Relaxed structures from a DFT study of a neutral Al atom on Si's site in clean Si(001)-2×1, strained by +1.5% in its plane

They can include metastable forms and reference structures, such as a clean host or a free molecule. Learned potentials proposed many of the starting structures, and made any amorphous part.

A slab (AlH32Si223), relaxed in r2SCAN+rVV10 with the first 64 atoms held:
256
Lattice="15.6054 0 0 0 15.6054 0 0 0 32.5" pbc="T T F"
H 1.144 1.951 6
H 2.758 1.951 6
H 5.045 1.951 6
H 6.659 1.951 6
H 8.946 1.951 6
H 10.56 1.951 6
H 12.848 1.951 6
H 14.462 1.951 6
H 1.144 5.852 6
H 2.758 5.852 6
H 5.045 5.852 6
H 6.659 5.852 6
H 8.946 5.852 6
H 10.56 5.852 6
H 12.848 5.852 6
H 14.462 5.852 6
H 1.144 9.753 6
H 2.758 9.753 6
H 5.045 9.753 6
H 6.659 9.753 6
H 8.946 9.753 6
H 10.56 9.753 6
H 12.848 9.753 6
H 14.462 9.753 6
H 1.144 13.655 6
H 2.758 13.655 6
H 5.045 13.655 6
H 6.659 13.655 6
H 8.946 13.655 6
H 10.56 13.655 6
H 12.848 13.655 6
H 14.462 13.655 6
Si 0 1.951 6.955
Si 3.901 1.951 6.955
Si 7.803 1.951 6.955
Si 11.704 1.951 6.955
Si 0 5.852 6.955
Si 3.901 5.852 6.955
Si 7.803 5.852 6.955
Si 11.704 5.852 6.955
Si 0 9.753 6.955
Si 3.901 9.753 6.955
Si 7.803 9.753 6.955
Si 11.704 9.753 6.955
Si 0 13.655 6.955
Si 3.901 13.655 6.955
Si 7.803 13.655 6.955
Si 11.704 13.655 6.955
Si 0 0 8.3
Si 3.901 0 8.3
Si 7.803 0 8.3
Si 11.704 0 8.3
Si 0 3.901 8.3
Si 3.901 3.901 8.3
Si 7.803 3.901 8.3
Si 11.704 3.901 8.3
Si 0 7.803 8.3
Si 3.901 7.803 8.3
Si 7.803 7.803 8.3
Si 11.704 7.803 8.3
Si 0 11.704 8.3
Si 3.901 11.704 8.3
Si 7.803 11.704 8.3
Si 11.704 11.704 8.3
Si 1.951 0 9.64
Si 5.851 0.001 9.648
Si 9.754 -0.001 9.64
Si 13.655 0 9.647
Si 1.951 3.903 9.64
Si 5.846 3.899 9.64
Si 9.761 3.897 9.633
Si 13.654 3.903 9.647
Si 1.951 7.803 9.641
Si 9.751 7.802 9.646
Si 13.654 7.803 9.648
Si 1.951 11.703 9.64
Si 5.845 11.708 9.64
Si 9.76 11.707 9.634
Si 13.654 11.702 9.648
Si 5.853 7.803 9.652
Si 1.952 1.952 10.98
Si 5.854 1.952 10.994
Si 9.753 1.95 10.981
Si 13.655 1.951 10.994
Si 5.856 5.839 10.988
Si 9.749 5.837 10.974
Si 1.954 5.853 10.984
Si 13.652 5.852 10.997
Si 1.953 9.754 10.983
Si 5.856 9.769 10.987
Si 9.749 9.766 10.976
Si 13.651 9.752 10.998
Si 1.952 13.654 10.98
Si 5.854 13.655 10.994
Si 9.753 13.654 10.982
Si 13.655 13.654 10.994
Si 7.812 1.937 12.336
Si 0.009 1.952 12.331
Si 3.895 1.952 12.331
Si 11.697 1.951 12.331
Si 7.81 5.8 12.307
Si 0.008 5.853 12.331
Si 3.899 5.857 12.332
Si 11.691 5.857 12.333
Si 11.69 9.748 12.334
Si 0.008 9.752 12.331
Si 3.898 9.75 12.332
Si 7.807 9.805 12.307
Si 0.008 13.654 12.331
Si 3.895 13.655 12.331
Si 7.811 13.667 12.337
Si 11.696 13.654 12.332
Si 0.018 0 13.674
Si 3.895 0.001 13.675
Si 7.821 0 13.676
Si 11.697 0 13.675
Si 0.01 3.902 13.676
Si 3.888 3.905 13.674
Si 7.813 3.884 13.662
Si 11.688 3.904 13.674
Si 0.017 7.802 13.679
Si 3.873 7.804 13.69
Al 7.829 7.802 13.683
Si 11.714 7.802 13.693
Si 0.009 11.703 13.676
Si 3.888 11.703 13.674
Si 7.813 11.72 13.663
Si 11.688 11.702 13.674
Si 1.957 0.001 15.045
Si 5.859 0.001 14.994
Si 9.76 0 15.047
Si 13.662 0 14.992
Si 1.949 3.902 15.045
Si 5.851 3.906 14.99
Si 9.749 3.906 15.044
Si 13.65 3.902 14.991
Si 1.942 7.803 15.044
Si 5.802 7.804 15.017
Si 13.674 7.803 14.99
Si 1.948 11.704 15.044
Si 5.85 11.701 14.99
Si 9.748 11.699 15.044
Si 13.649 11.704 14.991
Si 9.817 7.802 15.084
Si 5.853 1.955 16.321
Si 13.657 1.951 16.324
Si 5.839 5.855 16.33
Si 13.657 5.852 16.326
Si 5.839 9.752 16.331
Si 13.657 9.754 16.326
Si 5.853 13.652 16.321
Si 13.657 13.654 16.323
Si 1.953 1.952 16.4
Si 9.758 1.954 16.398
Si 1.953 5.852 16.402
Si 9.777 5.852 16.413
Si 1.953 9.754 16.402
Si 9.777 9.753 16.412
Si 1.953 13.655 16.4
Si 9.758 13.651 16.398
Si 3.943 1.95 17.706
Si 7.766 1.954 17.702
Si 11.748 1.95 17.707
Si 15.568 1.952 17.706
Si 3.939 5.841 17.716
Si 11.755 5.839 17.72
Si 15.568 5.85 17.706
Si 7.766 5.855 17.693
Si 3.938 9.765 17.717
Si 7.767 9.752 17.694
Si 11.754 9.767 17.72
Si 15.568 9.758 17.706
Si 3.943 13.655 17.706
Si 7.765 13.652 17.702
Si 11.747 13.656 17.707
Si 15.567 13.655 17.705
Si 7.721 0 19.041
Si 15.522 0 19.046
Si 7.774 3.907 19.044
Si 3.938 7.803 19.048
Si 7.721 7.803 19.038
Si 11.741 7.803 19.049
Si 15.523 7.803 19.044
Si 7.775 11.7 19.044
Si 3.936 0 19.051
Si 11.74 0 19.051
Si 3.984 3.895 19.056
Si 11.801 3.893 19.058
Si 15.574 3.9 19.054
Si 3.984 11.712 19.056
Si 11.802 11.712 19.058
Si 15.575 11.707 19.054
Si 1.917 0 20.264
Si 9.72 0 20.262
Si 1.984 3.898 20.272
Si 9.792 3.902 20.262
Si 1.918 7.803 20.261
Si 9.72 7.802 20.259
Si 1.985 11.71 20.272
Si 9.792 11.704 20.263
Si 5.826 0 20.511
Si 13.628 0 20.516
Si 5.888 3.902 20.511
Si 13.693 3.897 20.524
Si 5.828 7.803 20.508
Si 13.627 7.803 20.513
Si 5.888 11.704 20.511
Si 13.693 11.71 20.523
Si 1.95 1.947 21.583
Si 9.756 1.951 21.576
Si 1.951 5.854 21.578
Si 9.756 5.853 21.575
Si 1.953 9.753 21.577
Si 9.757 9.752 21.574
Si 1.951 13.66 21.585
Si 9.756 13.655 21.577
Si 13.66 1.947 21.913
Si 5.859 1.951 21.902
Si 5.858 5.853 21.901
Si 13.658 5.854 21.907
Si 5.857 9.753 21.902
Si 13.659 9.753 21.907
Si 5.858 13.654 21.902
Si 13.661 13.659 21.913
Si 0.124 1.849 23.128
Si 7.928 1.851 23.118
Si 3.787 2.049 23.115
Si 11.584 2.053 23.119
Si 3.786 5.752 23.115
Si 11.584 5.751 23.117
Si 0.124 5.958 23.122
Si 7.928 5.957 23.117
Si 0.125 9.651 23.121
Si 7.928 9.651 23.116
Si 3.785 9.852 23.114
Si 11.586 9.854 23.116
Si 3.788 13.552 23.118
Si 11.586 13.554 23.12
Si 0.124 13.759 23.129
Si 7.927 13.757 23.118
Si 10.707 0.001 23.846
Si 1.001 3.905 23.848
Si 8.806 3.905 23.844
Si 2.905 7.802 23.846
Si 10.705 7.803 23.846
Si 1.005 11.704 23.847
Si 8.804 11.704 23.844
Si 2.914 15.603 23.849
Si 0.689 0.001 24.532
Si 8.481 0.001 24.527
Si 3.228 3.901 24.518
Si 11.032 3.903 24.53
Si 0.679 7.805 24.536
Si 8.479 7.804 24.533
Si 3.231 11.701 24.526
Si 11.03 11.703 24.525

A slab (AlH32Si223, net moment 0.9 μB), relaxed in r2SCAN+rVV10 with the first 64 atoms held:
256
Lattice="15.6054 0 0 0 15.6054 0 0 0 32.5" pbc="T T F"
H 1.144 1.951 6
H 2.758 1.951 6
H 5.045 1.951 6
H 6.659 1.951 6
H 8.946 1.951 6
H 10.56 1.951 6
H 12.848 1.951 6
H 14.462 1.951 6
H 1.144 5.852 6
H 2.758 5.852 6
H 5.045 5.852 6
H 6.659 5.852 6
H 8.946 5.852 6
H 10.56 5.852 6
H 12.848 5.852 6
H 14.462 5.852 6
H 1.144 9.753 6
H 2.758 9.753 6
H 5.045 9.753 6
H 6.659 9.753 6
H 8.946 9.753 6
H 10.56 9.753 6
H 12.848 9.753 6
H 14.462 9.753 6
H 1.144 13.655 6
H 2.758 13.655 6
H 5.045 13.655 6
H 6.659 13.655 6
H 8.946 13.655 6
H 10.56 13.655 6
H 12.848 13.655 6
H 14.462 13.655 6
Si 0 1.951 6.955
Si 3.901 1.951 6.955
Si 7.803 1.951 6.955
Si 11.704 1.951 6.955
Si 0 5.852 6.955
Si 3.901 5.852 6.955
Si 7.803 5.852 6.955
Si 11.704 5.852 6.955
Si 0 9.753 6.955
Si 3.901 9.753 6.955
Si 7.803 9.753 6.955
Si 11.704 9.753 6.955
Si 0 13.655 6.955
Si 3.901 13.655 6.955
Si 7.803 13.655 6.955
Si 11.704 13.655 6.955
Si 0 0 8.3
Si 3.901 0 8.3
Si 7.803 0 8.3
Si 11.704 0 8.3
Si 0 3.901 8.3
Si 3.901 3.901 8.3
Si 7.803 3.901 8.3
Si 11.704 3.901 8.3
Si 0 7.803 8.3
Si 3.901 7.803 8.3
Si 7.803 7.803 8.3
Si 11.704 7.803 8.3
Si 0 11.704 8.3
Si 3.901 11.704 8.3
Si 7.803 11.704 8.3
Si 11.704 11.704 8.3
Si 1.95 0.001 9.64
Si 5.851 0.001 9.648
Si 9.754 -0.001 9.64
Si 13.654 0 9.647
Si 1.951 3.903 9.641
Si 5.845 3.898 9.64
Si 9.761 3.897 9.632
Si 13.654 3.903 9.647
Si 1.951 7.803 9.641
Si 9.752 7.802 9.645
Si 13.654 7.803 9.648
Si 1.951 11.703 9.64
Si 5.845 11.708 9.64
Si 9.76 11.707 9.633
Si 13.654 11.702 9.647
Si 5.853 7.803 9.653
Si 1.951 1.952 10.981
Si 5.854 1.951 10.994
Si 9.752 1.95 10.981
Si 13.654 1.951 10.994
Si 5.858 5.837 10.987
Si 9.749 5.836 10.972
Si 1.954 5.853 10.985
Si 13.651 5.852 10.997
Si 1.953 9.754 10.985
Si 5.857 9.769 10.987
Si 9.748 9.767 10.973
Si 13.65 9.753 10.998
Si 1.951 13.655 10.981
Si 5.854 13.655 10.994
Si 9.752 13.654 10.981
Si 13.653 13.654 10.994
Si 7.812 1.939 12.337
Si 0.007 1.952 12.331
Si 3.895 1.953 12.332
Si 11.695 1.951 12.331
Si 7.812 5.802 12.305
Si 0.007 5.853 12.331
Si 3.901 5.858 12.333
Si 11.689 5.857 12.332
Si 11.688 9.749 12.333
Si 0.006 9.752 12.331
Si 3.899 9.75 12.332
Si 7.81 9.804 12.305
Si 0.007 13.654 12.331
Si 3.895 13.656 12.332
Si 7.811 13.667 12.337
Si 11.695 13.654 12.332
Si 0.015 0 13.674
Si 3.895 0.001 13.676
Si 7.821 0 13.676
Si 11.695 0 13.676
Si 0.007 3.903 13.677
Si 3.888 3.905 13.675
Si 7.813 3.886 13.662
Si 11.686 3.904 13.674
Si 0.013 7.803 13.679
Si 3.875 7.804 13.692
Al 7.828 7.801 13.68
Si 11.711 7.803 13.693
Si 0.007 11.703 13.677
Si 3.888 11.703 13.674
Si 7.813 11.719 13.663
Si 11.686 11.702 13.674
Si 1.954 0.001 15.045
Si 5.86 0.001 14.995
Si 9.759 0 15.049
Si 13.659 0 14.994
Si 1.948 3.903 15.044
Si 5.853 3.907 14.991
Si 9.748 3.907 15.045
Si 13.647 3.903 14.993
Si 1.94 7.804 15.04
Si 5.808 7.805 15.017
Si 13.669 7.803 14.992
Si 1.947 11.704 15.043
Si 5.851 11.7 14.991
Si 9.747 11.699 15.045
Si 13.646 11.703 14.993
Si 9.814 7.803 15.084
Si 5.853 1.955 16.323
Si 13.654 1.952 16.326
Si 5.835 5.856 16.331
Si 13.652 5.852 16.33
Si 5.833 9.751 16.332
Si 13.652 9.754 16.33
Si 5.853 13.652 16.323
Si 13.655 13.654 16.326
Si 1.949 1.952 16.4
Si 9.759 1.955 16.4
Si 1.948 5.854 16.398
Si 9.776 5.853 16.413
Si 1.948 9.753 16.399
Si 9.775 9.752 16.414
Si 1.949 13.655 16.399
Si 9.758 13.651 16.4
Si 3.941 1.951 17.704
Si 7.768 1.954 17.706
Si 11.746 1.951 17.714
Si 15.565 1.952 17.708
Si 3.933 5.844 17.712
Si 11.749 5.839 17.727
Si 7.765 5.856 17.693
Si 15.565 5.851 17.705
Si 3.932 9.763 17.713
Si 7.764 9.751 17.693
Si 11.748 9.766 17.727
Si 15.565 9.756 17.706
Si 3.941 13.655 17.704
Si 7.767 13.652 17.706
Si 11.747 13.655 17.713
Si 15.565 13.654 17.708
Si 3.931 0.001 19.047
Si 7.729 0 19.047
Si 15.522 0 19.049
Si 3.971 3.9 19.048
Si 7.769 3.908 19.047
Si 3.93 7.804 19.048
Si 7.717 7.803 19.039
Si 15.522 7.803 19.045
Si 3.972 11.708 19.049
Si 7.77 11.698 19.046
Si 11.745 0 19.058
Si 11.796 3.893 19.069
Si 15.572 3.903 19.053
Si 11.738 7.803 19.06
Si 11.797 11.713 19.068
Si 15.574 11.704 19.054
Si 1.916 0.001 20.269
Si 9.729 -0.001 20.276
Si 1.98 3.899 20.273
Si 9.784 3.908 20.275
Si 1.915 7.803 20.267
Si 9.713 7.802 20.265
Si 1.981 11.709 20.276
Si 9.784 11.697 20.273
Si 5.825 0 20.503
Si 13.633 0 20.525
Si 5.874 3.913 20.499
Si 13.694 3.902 20.526
Si 5.821 7.803 20.506
Si 13.63 7.802 20.517
Si 5.874 11.695 20.499
Si 13.694 11.705 20.526
Si 9.77 1.947 21.588
Si 1.947 1.95 21.584
Si 1.951 5.853 21.581
Si 9.747 5.857 21.588
Si 9.751 9.748 21.586
Si 1.952 9.753 21.582
Si 1.947 13.659 21.586
Si 9.771 13.655 21.588
Si 5.823 1.961 21.88
Si 13.677 1.955 21.916
Si 5.846 5.856 21.901
Si 13.666 5.856 21.914
Si 13.666 9.749 21.913
Si 5.847 9.752 21.901
Si 5.825 13.646 21.881
Si 13.677 13.651 21.916
Si 0.134 1.85 23.138
Si 7.888 1.937 23.083
Si 3.774 2.059 23.122
Si 11.605 2.066 23.119
Si 3.781 5.75 23.12
Si 11.588 5.766 23.121
Si 0.131 5.958 23.13
Si 7.908 5.977 23.129
Si 0.131 9.648 23.131
Si 7.912 9.634 23.125
Si 11.59 9.836 23.119
Si 3.782 9.853 23.12
Si 3.776 13.549 23.122
Si 11.606 13.536 23.12
Si 7.889 13.674 23.085
Si 0.133 13.758 23.139
Si 2.914 0.001 23.855
Si 10.879 -0.001 23.925
Si 1.013 3.906 23.858
Si 8.81 3.952 23.852
Si 2.906 7.802 23.853
Si 10.689 7.802 23.852
Si 1.01 11.701 23.859
Si 8.813 11.659 23.852
Si 8.599 0.003 24.212
Si 3.241 3.905 24.545
Si 11.034 3.915 24.519
Si 0.683 7.803 24.549
Si 3.24 11.7 24.538
Si 11.039 11.687 24.521
Si 0.691 0.002 24.55
Si 8.459 7.807 24.565
